According to DFT-r2SCAN, a threefold-coordinated Ge with a dangling bond, bonded to two Ge and one Si, near the interface of SiO2 on strain-relaxed Si0.25Ge0.75(001) (0.5 Å into the Si0.25Ge0.75 from interface 2, total charge 0, reaction: Ge-H + H′2 → Ge-H′ + HH′) (remark: one path at one site in one model; the same calculation in HSE06 missed its lab check) has an energy of the initial state relative to the neutral passivated site alone and H2 in the gas of 0.00 eV, an energy of the transition state relative to the neutral passivated site alone and H2 in the gas of 2.92 eV and an energy of the final state relative to the neutral passivated site alone and H2 in the gas of 0.67 eV.

According to rev-vdW-DF2, the reaction HfCpNCl* → HfNCl* + (Cp)* on Hf/N-terminated HfN(100) (remark: the saddle has no imaginary mode on a rigid slab; close to its periodic image, so may depend on the cell's size; the barrier may be too low, as DFT didn't follow the whole path; DFT didn't follow the whole path) has a Hf-C distance in the transition state (breaking bond) of 3.03 Å, a net Bader charge on the adsorbate in the transition state of -1.29 e and a zero-point correction to the forward barrier of -0.05 eV.

According to rev-vdW-DF2, the reaction CH2C(CH2)NC(CH2)N* → CH2C(CH2)N* + CH2CN* on Ni/Si-terminated NiSi(010) (axes b < a < c) (remark: this method missed its lab check; the surface itself rearranges; the barrier may be too low, as DFT didn't follow the whole path) has an activation barrier from the adsorbed reactant of 0.69 eV.

According to r2SCAN-D4/SMD//B3LYP-D4, rupture of the Hf-O bond in Hf(OH)3-OZr(OH)3, a doped or mixed HfO2 cluster model, by HF (aq) (3 further explicit waters, etchant at 1 mol/L, a path on which the metal first binds the new group) (remark: this method missed its lab check; the change with temperature is unreliable; the metal has fewer neighbors than in many solids, so may react far more easily than its film; the metal may hold too few waters; ωB97M-V's barriers on metals are below measured ones; forms with a further bridge, which can be much lower, were left out) has a log10 of the Eyring rate per bond in s⁻¹ (80 °C, 1 mol/L of etchant) of 6.0.

At the harmonic transition-state theory on RPBE//rev-vdW-DF2 level, the reaction Nb(CH3)3Cl2* + H* -> Nb(CH3)3Cl* + HCl* on silicon-terminated NbSi2(10-12) precovered with 9.8 H/nm² (1.53 nm² cell) (remark: the layer rearranges into a higher form than its reference, and a lower one may exist; the barrier may be too low, as DFT didn't follow the whole path; DFT didn't follow the whole path; may be too fast, as any rise to the separated fragments isn't counted) shows a log10 of the forward rate constant in s⁻¹ (200 °C, per site at unit coverages) of -1.8, a log10 of the forward rate constant in s⁻¹ (300 °C, per site at unit coverages) of 0.9 and a log10 of the forward rate constant in s⁻¹ (400 °C, per site at unit coverages) of 2.8.

At the HSE06 (partly with r2SCAN force constants) + T-matrix and Boltzmann transport level, the Ce_Ga defect in β-Ga2O3 (octahedral Ga site, charge +1, no free-carrier scattering, 1e20 defects/cm³, averaged over directions) (remark: the same calculation in r2SCAN missed its lab check on dopants that give free carriers; the defect's scattering is probably a little low; probably a little high, from the phonon mesh) shows a reduction of the lattice thermal conductivity at 300 K of 27 % and an added thermal resistivity at 300 K of 22 m K/kW.

At the rev-vdW-DF2 level, the CCOH/Ir(100) adsorption system shows a shortest bond from adsorbate C to surface Ir of 1.98 Å, a C-C bond length within the adsorbate of 1.43 Å, a C-O bond length within the adsorbate of 1.34 Å and a O-H bond length within the adsorbate of 0.98 Å.

At the RPBE on rescaled PBEsol geometries level, atomic O_ads on the (110) face of cubic RuAl (space group No. 221) (unreconstructed, with the step along [1-11], on the vicinal (5 4 -1) surface with terraces 10.9 Å wide, one O per 10.3 Å of step) (remark: the same calculation in r2SCAN+rVV10 missed its lab check) shows a binding energy to the step (from its best terrace site to its best step site, positive if it gathers at steps) of 0.15 eV, a change in the step energy per length (on moving the O from the terrace to the step) of -14 meV/Å, a log10 of the ratio of its best step site's occupancy to its best terrace site's (dilute Boltzmann estimate at 25 °C) of 2.5, a log10 of the ratio of its best step site's occupancy to its best terrace site's (dilute Boltzmann estimate at 200 °C) of 1.6 and a log10 of the ratio of its best step site's occupancy to its best terrace site's (dilute Boltzmann estimate at 400 °C) of 1.1.

At the r2SCAN+rVV10 level, a surface Ta atom (bonded to H and 5 N; 0.7 Å below the adsorbate-free surface's top heavy atom; one of 2 alike) beside intact adsorbed SiH2(NEt2)2 on adsorbate-free cubic-phase TaN(100) with structural distortion (coverage 0.65 per nm²) (remark: the thin slab distorts; the surface is metastable, as it has a lower form) shows a bond length Ta-H of 2.03 Å, a shortest bond length Ta-N of 2.18 Å and a longest bond length Ta-N of 2.38 Å.

At the DFT-r2SCAN level, Mg occupying the Al site at the (211) twin boundary in θ-CuAl2 (1.36 solute atoms per nm²) (remark: not checked against measurements; may include another fault beside the boundary) shows a segregation energy from the same sort of site in bulk CuAl2 (negative if bound) (most stable site) of -0.30 eV.

According to DFT-r2SCAN, an O atom (neighbours Ga at 1.93 Å (which has 4 O), In at 2.17 Å (5 O), In at 2.19 Å (5 O), In at 2.20 Å (5 O); 3.79 Å from the defect) at an O vacancy holding one H (charge +1; as H on metal; the missing O was bonded to 3 In; nearest metals In at 2.0 Å, In at 2.5 Å, In at 3.2 Å, In at 3.3 Å and Ga at 3.5 Å) in amorphous 3:2:1 indium-gallium-zinc oxide (remark: such values missed their lab check; a learned potential made the glass) has a quadrupole coupling C_Q of ¹⁷O of -2.37 MHz and a field-gradient asymmetry η of 0.68.

According to rev-vdW-DF2, inward diffusion of F at the Si/Ti-terminated Ti5Si3(0001) surface (2.1 F atoms/nm², from its most stable site up to 2.15 Å deep to that 2.15 to 4.3 Å deep) (remark: not checked against measurements; not fully relaxed) has an overall barrier (without zero-point energy) of 1.71 eV, a zero-point correction to the barrier of 0 eV and a rate prefactor (300 °C) of 3.1e+12 s⁻¹.

At the DFT-HSE06 level, the Pt_Si defect in 4H-SiC (4H polytype, charge 0, spin 1, on the hexagonal site of Si, about Cs symmetry, nucleus: C with 3 Si at 1.85 to 1.86 Å and 1 Pt at 2.09 Å, 2.09 Å from the atom with the most spin) (remark: the ground state is unsure) shows an isotropic ¹³C hyperfine coupling a of 23.9 MHz, an axial ¹³C hyperfine coupling b (A∥ = a + 2b) of 10.6 MHz, a net spin on the atom (in its Voronoi cell) of 0.260 electrons, a net s spin on the atom (in its PAW sphere) of 0.011 electrons and a net p spin on the atom (in its PAW sphere) of 0.126 electrons.

According to RPBE//r2SCAN+rVV10, the reaction Zr(CH3CN)* + CH3CN(g) → Zr(CH3CN)2* at a top Zr atom (originally bonded to 6 F) on ZrF4 (β polymorph), (100) surface (1.54 nm² cell) (remark: not checked against measurements) has a reaction energy of the ligand's uptake of 0.02 eV.

At the harmonic transition-state theory on RPBE//rev-vdW-DF2 level, *CF3C(O)O → *CF3CO + *O over Rh(100) shows a log10 of the forward rate constant in s⁻¹ (200 °C) of 0.1, a log10 of the forward rate constant in s⁻¹ (300 °C) of 2.3, a log10 of the forward rate constant in s⁻¹ (400 °C) of 3.8 and a log10 of the backward rate constant in s⁻¹ (300 °C, per site at unit coverages) of 4.8.

According to r2SCAN+rVV10, initially bare Au(111), after adsorbing 3.4 F per nm² (0.87 nm² cell) has a mean Bader charge before the modification (surface Au bonded to 1 F of the added atoms) of -0.03 e, a mean Bader charge after the modification (surface Au bonded to 1 F of the added atoms) of 0.16 e, a mean length of the intact back bonds to Au before the modification (surface Au bonded to 1 F of the added atoms) of 2.907 Å and a mean length of the intact back bonds to Au after the modification (surface Au bonded to 1 F of the added atoms) of 2.912 Å.